Simulation summary

A Ga atom (bonded to 4 O at 1.83 to 1.88 Å) in InGaZnO4 (amorphous, low density, 4.75 g/cm³) (no defects, quench #1) was studied in HSE06 on r2SCAN geometries (remark: such values missed their lab check; a learned potential made the glass), where its quadrupole coupling C_Q of ⁷¹Ga equals -14.1 MHz.